n = 3 Ruddlesden–Popper Sr$_4$Ti$_3$O$_{10}$, antimony-for-titanium substitution
functional: the study of a defect (r2SCAN, against HSE06's band edges)
defect's formation energy in mid-gap, under the growth that favours it: -1.06 eV

Hf2NiAsP (P63/mmc), (10-14) surface
functional: DFT-r2SCAN
adsorption energy of whole NH3 in r2SCAN: -1.40 eV

In$_2$O$_3$ (Pnma)
functional: DFT-HSE06
theoretical least direct gap: 1.74 eV
expt.: In2O3 (bixbyite, Ia-3): optical gap = 3.71 eV

MgAl$_2$Se$_2$S$_2$ (R$\bar{3}$m)
functional: HSE06+D3
volume: 21.5 Å³/atom

ScFeB$_4$ (Pbam)
functional: DFT-r2SCAN
net moment: 0.00 μB/atom

Bi$_2$FeO$_6$ (P321)
functional: r2SCAN+U+rVV10
largest atomic moment: 3.96 μB
magnetisation: 0.45 T
size of the spin polarisation at Fermi level: 12 %
lead of parallel spins over the best other order: 7 meV per magnetic atom

Ag$_7$CuMg$_{16}$Ga$_8$Te$_{32}$ (I$\bar{4}$2m)
functional: HSEsol
volume: 31.2 Å³/atom

Ruddlesden–Popper Sr$_3$Ti$_2$O$_7$
functional: DFT-HSE06
theoretical least direct gap: 3.74 eV

RbMn4Se8 (R-3m)
functional: r2SCAN+U
energy of formation: -0.67 eV/atom

GdCuO$_2$ (R$\bar{3}$m), (01$\bar{1}$2) face
functional: r2SCAN+U
ionization energy: 4.99 eV

In$_3$PTe$_3$ (Pmn2$_1$), (100) face
functional: DFT-r2SCAN
surface energy: 0.37 J/m2

Gd$_3$Te$_4$ (C2/m)
functional: DFT-r2SCAN
energy of formation: -1.66 eV/atom

Fe$_7$Al$_3$ (C2/m), (510) face
functional: RPBE
adsorption energy of O by RPBE: -0.643 eV

LaAsOS$_2$ (P2$_1$/c)
functional: rev-vdW-DF2
volume: 21.7 Å³/atom

Ca$_5$Ge$_3$O (I4/mcm)
functional: DFT-r2SCAN
bulk modulus: 42 GPa

WO$_2$F$_2$ (Pmc2$_1$)
functional: r2SCAN+D4
energy of formation: -2.59 eV/atom